DFT results

PBE0-D3(BJ)//ωB97X-D3(BJ) gives the electron-induced dipolar dissociation of gaseous CF₃OO into CF₃O⁻ and O⁺ (parent molecule: trifluoromethylperoxyl radical) (remark: not checked against measurements) a thermochemical threshold energy at 0 K of 12.13 eV. PBE0-D3(BJ)//ωB97X-D3(BJ) gives the gas-phase dissociative electron attachment e⁻ + AsH(iPr) → As(iPr) + H⁻ (remark: not checked against measurements) a thermochemical threshold energy at 0 K of 2.27 eV. HSE06 (partly with r2SCAN force constants) + T-matrix and Boltzmann transport gives Be on Zn's site in wurtzite ZnO [P63mc] (neutral, 1e20 defects/cm³) (remark: the same calculation in r2SCAN missed its lab check) a mean phonon-defect scattering rate from the force-constant change alone (1.5 THz) of 1.0 ns⁻¹, a mean phonon-defect scattering rate from the force-constant change alone (2 THz) of 2.6 ns⁻¹, a mean phonon-defect scattering rate from the force-constant change alone (3 THz) of 17 ns⁻¹ and a mean phonon-defect scattering rate from the force-constant change alone (4 THz) of 35 ns⁻¹. RPBE//r2SCAN+rVV10 gives the reaction OH(surface) + 1/2 Cl2(g) → Cl(surface) + 1/2 O2(g) + 1/2 H2(g) on OH-covered anatase TiO₂(001) with 4.7 nm⁻² on-top OH, after one-for-one Cl-for-OH exchange of 4.7 OH nm⁻² (periodic surface cell, 1.28 nm² in area) (remark: not checked against measurements) a mean reaction energy (from zero up to this coverage) of 1.53 eV. PBE0-D3(BJ)//ωB97X-D3(BJ) gives the gas-phase dissociative ionization e⁻ + Cu(hfac)(vtms) → Cu(vtms)⁺ (rearranged) + hfac + 2 e⁻ (hfac: hexafluoroacetylacetonato, vtms: vinyltrimethylsilane) (remark: not checked against measurements) a thermochemical threshold energy at 0 K of 10.51 eV. HSE06-D3(BJ)//r2SCAN+rVV10 with a ωB97M-V cluster correction gives the etch step (*Ge)3GeH + NH3(g) → (*Ge)2GeH(NH2) + *GeH (NH3 breaking the Ge-Ge back bond) on H-Ge(111) surface with each top Ge atom singly terminated (simulation box with 1.25 nm² in-plane area) (remark: not checked against measurements) an adsorption energy before reaction (negative if bound) of -0.15 eV and a reaction energy (from the separated reactants to the product) of 1.22 eV. r2SCAN+rVV10//rev-vdW-DF2 predicts that the reaction 3 Ir(s) + SiH(CH3)3(g) → Ir3Si(s) + 1/2 C(s) + 5/2 CH4(g) (remark: not checked against measurements) has an electronic reaction energy of -1.91 eV, a reaction free energy with each gas at 1 bar (200 °C) of -2.64 eV, a reaction free energy with each gas at 1 bar (300 °C) of -2.79 eV and a reaction free energy with each gas at 1 bar (400 °C) of -2.94 eV. r2SCAN+rVV10 predicts that the band of the bend of OH bonded to Si (mixed with the Si-O stretch of OH bonded to Si; motion of the slab's own bonds; the lower in wavenumber of 2 such; one mode per cell) at the reacting site before the step O-H* + SiPh(OMe)3 → O-SiPh(OMe)2* + MeOH on amorphous SiO2 with 4.1 OH per nm² (1.5 nm² cell) (remark: such values missed their lab check in r2SCAN+rVV10; one small patch, and a learned potential made the glass; less sure, as it couples to atoms that were held) has a harmonic wavenumber of 830 cm-1. rev-vdW-DF2//r2SCAN+rVV10 gives the reaction SiH2Cl2(g) + H* → SiH2Cl* + HCl(g) (exchange with a surface group; the two bonds swap partners) at a surface C atom at a step's edge on bilayer-stepped 4H-SiC(0001):H surface (slab model with a 2.62 nm² lateral cell) (remark: not checked against measurements) an activation barrier (from the adsorbed state) of 3.30 eV, a transition-state energy (relative to the separated reactants) of 2.99 eV, a reverse barrier (from the adsorbed products) of 2.03 eV and an overall barrier (largest rise from any state to a later one, desorption included) of 3.30 eV. r2SCAN with HSE06 band edges gives the Cl interstitial in monoclinic ZrO₂ [P2₁/c] (remark: a lower state may be missing; a charge may not be stable; such peaks were too low in GaN) an emission peak if radiative (electron capture at charge 0) of 1.89 eV. r2SCAN predicts that the Si interstitial in cubic Y₂O₃ (in the lowest-energy configuration along its migration path) (remark: an unsure charge correction; not checked against measurements) has a relaxation volume (charge +4, Fermi level at the valence band top) of 21.8 Å³ and a relaxation volume (charge +4, Fermi level at the conduction band bottom) of 39.2 Å³. optB88-vdW//rev-vdW-DF2 predicts that the reaction NH₃* + O* → NH₂* + OH* on Ni-terminated δ-Ni₂Si(100) (axes b < a < c) (remark: not checked against measurements) has a reaction energy (each species adsorbed separately) of 0.08 eV. rev-vdW-DF2 predicts that MoO2 adsorbed on Mo(110) precovered with 7.1 C per nm² (1.12 nm² cell) (remark: the surface itself rearranges; the layer rearranges into a higher form than its reference, and a lower one may exist; the layer has a lower arrangement that the search missed; the search may have missed a lower arrangement of the layer; may include a further rebuilding of the surface) has a shortest bond from adsorbate Mo to surface Mo of 2.72 Å, a shortest bond from adsorbate O to surface Mo of 1.89 Å and a longest Mo-O bond length within the adsorbate of 1.92 Å. ωB97X-D3(BJ) predicts that gaseous RhCl(OH)⁺ (triplet, cation of: chloro(hydroxo)rhodium) has a Hirshfeld charge on the Rh atom of 0.88 e, a Hirshfeld charge on the Cl atom of 0.06 e, a Hirshfeld charge on the hydroxo ligand of 0.07 e, a Hirshfeld spin population on the Rh atom of 1.39, a Hirshfeld spin population on the Cl atom of 0.30 and a Hirshfeld spin population on the hydroxo ligand of 0.31. TASK on r2SCAN geometries predicts that Si₃Ge (space group P-4m2) in which B replaces 3.12% of the Ge atoms (3.8×10²⁰ cm⁻³) (periodically doped ordered alloy, neutral impurities, r2SCAN cell parameters from before doping, excluding SOC) (remark: not checked against measurements) has an energy of the conduction valley at 0.33 of the way from Γ to Z relative to the band edge (undoped host) of 0.254 eV and a change on doping in the energy of the conduction valley at 0.33 of the way from Γ to Z relative to the band edge of -0.013 eV. PBEsol on HSE06 geometries predicts that a C atom occupying an O lattice site in rutile SnO₂ [P4₂/mnm] (charge -1, spin 1/2, about C2v symmetry, nucleus: O with 3 Sn at 2.07 Å, 3.42 Å from the atom with the most spin, mean of 2 alike) has an isotropic ¹⁷O hyperfine coupling a of -1.59 MHz, an axial ¹⁷O hyperfine coupling b (A∥ = a + 2b) of -1.33 MHz, a quadrupole coupling eQVzz/h of ¹⁷O of 6.44 MHz and a net spin on the atom (in its Voronoi cell) of 0.010 electrons.